{"formula": "GeO₆ScTa", "sg": "P4₂nm", "case": "neutral Ge vacancy (V_Ge), under germanium-rich conditions", "xc": "r2SCAN", "change in net magnetisation [μB]": 0.0}
{"formula": "ordered AgInSe₀.₅S₁.₅", "sg": "C2", "case": "antisite Ag on the In sublattice (Ag_In), under the most favorable growth conditions for the defect", "xc": "r2SCAN+rVV10 with HSE06 band edges", "remark": "further charges may be stable", "ΔEf(q = 0) with the Fermi energy at the VBM [eV]": 1.76, "ΔEf(q = -1) with the Fermi energy at the VBM [eV]": 2.00, "ΔEf(q = -2) with the Fermi energy at the VBM [eV]": 3.12}
{"formula": "ReB2-type tungsten diboride", "case": "(101̄0) face, terminated by WB₂ over WB₂", "xc": "r2SCAN", "WF [eV]": 4.35}
{"formula": "Mg₀.₅Tb₀.₅S", "sg": "Fm3̄m", "case": "randomly mixed alloy", "xc": "r2SCAN", "enthalpy of formation [eV per atom]": -1.90}